Computed values

formula, case, method, remark, reaction energy for separately adsorbed reactants and products [eV]
reaction Ru(tmm)* → Ru* + tmm* on Ru(0001), tmm: trimethylenemethane, rev-vdW-DF2, this method puts whole depositions too far uphill, -0.32
the reaction C2H6* → C2H5* + H* on Mo(321), -, RPBE//rev-vdW-DF2, not checked against measurements, -0.73